r2SCAN+rVV10 run on ordered Cd0.25Mg0.75S0.625Te0.375 [P3m1], -1% isotropic strain within the (0001) plane finished: conduction-band effective mass = 0.28 mₑ
r²SCAN run on AcLaTl2Te3Se [C2/m] finished: conduction-band effective mass = 0.77 mₑ